DFT results

Crystal, Space group, System, Method, Remark, Result
Ir3Si, I4/mcm, -, r2SCAN, -, incompressibility 321 GPa
CaGeTe2, "R-3m, rhombohedral", -, HSE06 with spin-orbit coupling, -, calculated electronic band gap 1.86 eV
zinc ruthenium oxide (ZnRuO4), "P2/c, monoclinic", spin-unpolarized, r2SCAN, -, cell volume per atom 10.6 Å3/atom
copper tantalum oxide (CuTaO3), "R-3c, rhombohedral", -, r2SCAN+U, -, net spin moment 0.00 Bohr magnetons per atom
Ba2NiH5, P4/nmm, -, r2SCAN, -, maximum local magnetic moment 0.73 Bohr magnetons; spontaneous magnetization 0.00 T; energy of the lowest non-ferromagnetic order relative to the ferromagnetic state -44 meV per magnetic atom
chromium manganese boride (CrMn2B4), "Immm, orthorhombic", -, r2SCAN, -, maximum local magnetic moment 2.33 Bohr magnetons; spontaneous magnetization 0.72 T; magnitude of the spin polarisation of the Fermi-level density of states 42 %; energy of the lowest non-ferromagnetic order relative to the ferromagnetic state -23 meV per magnetic atom
silver cadmium aluminum sulfide (AgCd2AlS4), "I-42m, tetragonal", -, r2SCAN+rVV10, -, net spin moment 0.00 Bohr magnetons per atom
Cu3SiO4, "Cmme, orthorhombic", -, r2SCAN, -, net spin moment 0.00 Bohr magnetons per atom
NaCl-type DyP, -, -, r2SCAN, -, elongation at peak tensile stress 20 %; ideal tensile strength along ⟨100⟩ 13.6 GPa
D019 Mn3Ga, P63/mmc, -, r2SCAN, -, incompressibility 86 GPa
intermetallic Y2Co3Al9, "Cmcm, orthorhombic", -, r2SCAN, -, incompressibility 120 GPa
Sc3CuO, Cmcm, -, r2SCAN, -, E_form -1.42 eV atom⁻¹
spinel MgCo2O4 (211) surface, -, spin-unpolarized, r2SCAN, may be polar, surface energy σ 2.39 J m⁻²
lanthanum titanium nitride (La2TiN3), "Immm, orthorhombic", -, r2SCAN, -, cell volume per atom 15.8 Å3/atom
intermetallic Mn5Ga2Al (112) surface, "I4/mmm, tetragonal", -, r2SCAN, -, work function Φ 4.24 eV
LaCoSb3, Pbcm, -, r2SCAN, -, shear modulus 41 GPa; Young's modulus (Y) 103 GPa
hexagonal GdInO3, -, -, r2SCAN, -, shear modulus 62 GPa; Young's modulus (Y) 163 GPa
niobium manganese carbide (Nb3Mn3C), "I4_1md, tetragonal", (101) face, r2SCAN, -, surface energy σ 2.30 J m⁻²
scandium iridium oxide (ScIr2O6), "P4_2/mnm, tetragonal", -, r2SCAN, -, incompressibility 245 GPa
AlSiCN, "P3m1, trigonal", -, G0W0 with the Wannier-Mott model (from r2SCAN), with the binding by the Wannier-Mott model, lowest zero-momentum exciton energy E_X (G0W0/BSE) 5.72 eV
niobium vanadium boride (NbVB3), "Cmcm, orthorhombic", -, r2SCAN, -, calculated density 6.38 g/cc; decomposition energy ΔE_d (compound minus competing phases) 11 meV atom⁻¹; cohesive energy per atom 6.76 eV atom⁻¹; electronic DOS g(E_F) 0.36 per eV per atom
Li2SrSiO4, P3121, -, HSE06, -, calculated electronic band gap 6.47 eV
InGeSe, R-3m, -, optB86b-vdW, -, calculated density 5.32 g/cc; decomposition energy ΔE_d (compound minus competing phases) 8 meV atom⁻¹
monoclinic CaFeO3, -, -, HSE06, -, calculated direct gap E_g^dir 1.48 eV; calculated density 4.51 g/cc; decomposition energy ΔE_d (compound minus competing phases) 73 meV atom⁻¹